Task: estimate the DFT-PBE result for the (010) surface plane of orthorhombic AuPtSn<sub>8</sub> in C222 (17.6-Å-thick slab).
Answer: surface energy 0.34 J/m²